Simulation summary

## Bi2AlLiRb2 [Ibam]
r²SCAN shifted to the HSE06 gap + SOC results
static refractive index n(0): 3.11
electronic contribution to the dielectric constant: 9.69
real part of the complex refractive index at 589 nm: 3.52
double refraction at long wavelengths: 0.350
optical anisotropy Δn (589 nm): 0.421
threshold energy for direct absorption of 1 per micrometer: 0.66 eV

## RbAgTc2O8 [C2/m]
DFT (r2SCAN) results
energy separation between the two highest valence bands: 0.49 eV

## NbCrSr2O6 [Fm-3m]
r²SCAN+U shifted to the HSE06 gap results
threshold energy for direct absorption of 10 per micrometer: 4.44 eV
direct optical absorption coefficient α at λ = 589 nm: 0.00 per μm
theoretical maximum power conversion efficiency of a 0.5 μm thick solar cell from direct absorption: 0.0 %

## InKP2O7 [P2_1/c]
hybrid DFT (HSE06) results
calculated Eg: 6.01 eV

## Mg6AgAu [P-6m2]
DFT (r2SCAN) results
zz component of the Ag electric-field-gradient tensor in its principal axis system: -1.17 ×10²¹ V/m²
Ag-site field-gradient asymmetry parameter: 0.00

## Os2MgSr3O9 [P-3m1]
DFT (r2SCAN) results
average QTAIM atomic volume of Sr: 15.9 Å^3
average QTAIM atomic volume of Mg: 4.3 Å^3
average QTAIM atomic volume of Os: 10.3 Å^3
average QTAIM atomic volume of O: 12.5 Å^3

## cubic PrH2
DFT (r2SCAN) results
G-modulus: 42.8 GPa
modulus of elasticity in tension: 107 GPa
Poisson's ratio ν: 0.25
ρ: 5.53 g cm⁻³
bulk modulus B: 71.6 GPa
universal anisotropy index A^U: 0.68
expt.: density = 5.65 g/cm³

## Ag2Mg3La2 [C2/m]
DFT (r2SCAN) results
nearest-neighbour Mg–Ag distance: 2.82 angstrom
nearest-neighbour La–Ag distance: 3.08 angstrom